First-principles data

## OH/H-terminated Ge(100)-(2×1) (one of each per dimer, all OH on the same side of the dimer row), band of the Ge-O stretch of OH bonded to Ge (4 modes per cell) at the reacting site before the step O-H* + HfCl4 → O-HfCl3* + HCl, cell covering 1.3 square nanometres
rev-vdW-DF2 results
⟨d⟩ of the stretching bonds: 1.833 Å

## SiHI2 adsorbed on Si-terminated CoSi2(111) precovered with 3.4 (EtCp) per nm², 1.49 nm² cell
optB88-vdW//rev-vdW-DF2 results
remark: the same calculation in rev-vdW-DF2 missed its lab check on clean surfaces; the layer has a lower arrangement that the search missed
energy of formation from HI(g), SiH$_{4}$(g) and H$_{2}$(g): -1.99 eV

## solid Rh(C12H15Si)(cod) (C12H15Si has SMILES C[Si](C)(C)[c-]1ccc2ccccc21), molecular crystal, space group Pbca, 8 formula units per primitive cell, hypothetical packing copied from the Co analogue
r2SCAN-D4//rev-vdW-DF2 results
remark: the same calculation in rev-vdW-DF2 missed its lab check on differences between like compounds
ΔE$_{sub}$ (static, no vibrations): 115.5 kJ/mol
sublimation enthalpy at 298 K, estimated as the static lattice energy magnitude minus 2RT: 110.6 kJ/mol
D4 dispersion contribution to the static sublimation energy: 84.3 kJ/mol

## zinc-blende-type AlN alloyed with Ca and Ge at cation fractions of 16.7% and 16.7%, respectively, σ = 0, single SQS configuration, Al$_{32}$Ca$_{8}$Ge$_{8}$N$_{48}$
PBEsol results
remark: not checked against measurements
energy difference from the wurtzite phase, E − E$_{wurtzite}$: 49.2 meV per formula unit

## an extra Hf atom in hydrogenated amorphous silicon nitride (SiN:H) with 20% H, charge +2, Fermi level at mid-gap, mean over cells' lowest sites
r2SCAN+rVV10 on r2SCAN geometries results
remark: not checked against measurements; the glass is a bond-switching model
solution energy relative to bulk Hf: 0.39 eV
solution energy relative to a free Hf atom: -6.30 eV

## a shorted capacitor of wurtzite Al0.86B0.14N (0001) between N-ended WN(0001) electrodes, 8 cation planes thick, ordered alloy with zigzag chains of the rarer cation, NiAs-type WN strained to fit the film, abrupt single-domain model
TASK on r2SCAN+rVV10 geometries results
remark: the same calculation in r2SCAN+rVV10 missed its lab check; the electrode is strained by up to 5.5%; an electrode reconstructed; includes any change in the interface's bonding
change in electron Schottky barrier height on polarization reversal (P away from minus toward the electrode): -0.61 eV

## RuSi (Pm-3m), Ca on Si's site, rich limits set by the pure elements or spontaneous vacancies, ignoring other compounds
PBEsol on r2SCAN geometries results
remark: not checked against measurements; may not be converged with the cell's size
Ca impurity formation energy in the Ru-rich limit, referenced to bulk Ca: 0.55 eV
Ca impurity formation energy in the Si-rich limit, referenced to bulk Ca: 1.47 eV

## ferroelectric orthorhombic HfO$_{2}$, C replacing O, O site with Hf coordination number 3 and average bond distance 2.10 Å, supercell moment 0 μB for charge 0, 1 μB for charge -1, metastable atomic arrangement for charge -1
HISS + one-dimensional multiphonon theory with HSE06 coupling results
remark: a lower electronic state was found; one vibration describes it poorly; the carrier changes its orbital on the way; from an extrapolated curve; such values missed their lab check badly, and real capture can be far faster
electron trapping cross-section at 300 K, direct multiphonon mechanism, trap charge 0 before capture: 8.2e-15 cm²